Computed values

decomposition of surface-bound RuOF4 to surface-bound RuOF3 and F on Ru(0001) with 13.8 coadsorbed Al atoms per nm², cell cross-section 1.02 nm^2 / rev-vdW-DF2 (remark: further bonds break past the saddle) / Ru-F distance in the transition state (breaking bond): 2.35 Å / magnitude of the transition state's imaginary frequency (rigid slab): 158 cm-1 / net Bader charge on the adsorbate in the transition state: -4.25 e / zero-point correction to the forward barrier: -0.03 eV